Calculated properties

Compound, Symmetry, System, Method, Remark, Result
TiSn4S5Se5, "Cm, #8", -, PET-OMAD-S+D3(BJ) (machine-learned potential), doubtful: it relaxed to a cell whose proportions differ from the given one's by over 8%, volume 21.6 Å³ per atom
Ca4Zn3Cu3Al2, "Pm, #6", -, r2SCAN+D4, -, density of states within about 0.4 eV of the Fermi level 0.433 states/eV per atom
Sr5N2S2, "C2/m, #12", "(1 1 0)-oriented surface, 13.4 Å slab", optB88-vdW, -, ionization potential 3.34 eV
Ba2Bi2O2Te3, "C2/m, #12", "(0 1 0)-oriented surface, 4.3 Å slab", HSE06, -, computed band gap 2.49 eV
Mg4SnGeO8, F-43m, -, r2SCAN, -, transverse speed of sound in a polycrystal 4.310 km/s; elastic Debye temperature 649.8 K
ordered Ga0.4Al0.6As0.4Sb0.6, "R3m, #160", -, PBEsol, -, shear modulus (Hill average) 31.33 GPa; Young's modulus (Hill average) 79.65 GPa; elastic constant C11 103.1 GPa; elastic constant C12 38.57 GPa; elastic constant C13 30.78 GPa; elastic constant C33 115.7 GPa
HfZrAs2S2, C2, "neutral Hf vacancy, 30-atom cell, from the pure elements", r2SCAN+D3(BJ)-ATM, doubtful: it includes the strain energy of another functional's geometry, defect formation energy 6.37 eV
ordered Sn0.5Ge0.5S0.75Se1.25, "Pm, #6", -, PBEsol+D3(BJ), -, hole mass (harmonic mean over directions) 0.439 m_e
Ca2RhAgN, P4/mmm, -, HSEsol, -, density of states within about 0.4 eV of the Fermi level 0.308 states/eV per atom
RhCo5Ni, "R3m, #160", -, r2SCAN, -, volume 11.3 Å³ per atom
Ni5Al3, Cmmm, -, SOGGA11, -, density of states within about 0.4 eV of the Fermi level 0.472 states/eV per atom
SnWMoSe5S, "Cm, #8", -, rev-vdW-DF2, -, volume 22.2 Å³ per atom
BaRh2In5, Immm, "(010) surface, 11.7 Å film", HSE06, -, work function 3.55 eV
Ba3Zn4Ge2, "C2/m, #12", -, r2SCAN, -, energy of formation -0.44 eV per atom
CdGa2SnO6, C2/c, "(001) surface, 11.1 Å film", HSE06, -, ionization potential 7.16 eV
TaW3N4, "Pmm2, #25", -, HSE03, -, density of states within about 0.4 eV of the Fermi level 0.389 states/eV per atom
CuAl7, "Cm, #8", "lead substituting for aluminum (next to 8 Al and 4 Cu), site fraction 1/42", rMS-RPBEl, -, density of states within about 0.4 eV of the Fermi level 0.350 states/eV per atom
FePtCu2, "I-4m2, #119", "neutral missing iron atom, 32-atom host supercell, chemical potentials taken from the elemental phases", r2SCAN+rVV10, doubtful: it includes the strain energy of another functional's geometry, defect formation energy 1.15 eV
BaIrCu, "C2/m, #12", "(1 0 0)-oriented surface, 21.2 Å slab", MS1, -, work function 2.31 eV
Cu3AsS4, "P-43m, #215", "molybdenum substituting for copper, site fraction 1/12", HSE06, "doubtful: a missing or small moment may come from starting with too little spin, or none", density of states within about 0.4 eV of the Fermi level 0.228 states/eV per atom
VSn2PtSe8, "P2/m, #10", "chlorine substituting for selenium (next to 1 Pt and 2 Sn), site fraction 1/16", MACE-MPA-0 (machine-learned potential), doubtful: it includes the strain energy of another functional's geometry, substitution energy -0.71 eV
Mg5HfAg4, "P4/mmm, #123", -, PET-OMAD-S (machine-learned potential), -, energy of formation -0.15 eV per atom
BeGeN2, "Pna21, #33", "(0 1 0)-oriented surface, 5.9 Å slab", HSE06, -, mean distance to the nearest neighbour 1.689 Å; distance between the film's outermost nuclei 4.408 Å; shortest distance between two atoms 1.589 Å
CuIn5, I4/mcm, "(100) surface, 7.0 Å film", PBEsol, -, computed band gap 0.00 eV
LaMoO4, "C2/c, #15", "sulfur substituting for oxygen (4-fold site), site fraction 1/16", r2SCAN, -, lattice constant a 7.297 Å; lattice constant b 11.94 Å; lattice constant c 5.188 Å; mean distance from the doped site to its nearest neighbour 2.289 Å; change in volume per atom 5.611 %
Fe5B2Ga, I4/mcm, -, r2SCAN, -, lattice constant a 5.618 Å; lattice constant c 10.42 Å; density 7.487 g/cm³; mean distance to the nearest neighbour 2.128 Å; mean distance from Ga to its 10 nearest neighbours 2.454 Å
Ca6Ir6AlGa2, "Immm, #71", -, PET-OMat-S (machine-learned potential), -, bulk modulus 90 GPa
In4Al3P6As, "R3m, #160", "neutral phosphorus antisite on the indium site (site 2 of 4), 42-atom host supercell, chemical potentials taken from the elemental phases", MACE-MPA-0+D3(BJ) (machine-learned potential), -, defect formation energy 1.50 eV
Ni2SiO4, Fd-3m, -, PBEsol+SOC, -, net moment 0.57 μB per atom
La2BiTe, R-3m, -, PBEsol, without LO-TO splitting, top optical phonon 141 cm⁻¹
Ba2PN3, "Cmcm, #63", -, PBEsol, -, hole mass (harmonic mean over directions) 1.049 m_e
Hf2Fe3Sn, P63/mmc, "(10-10) surface, 8.8 Å film", HSE06, -, computed band gap 0.00 eV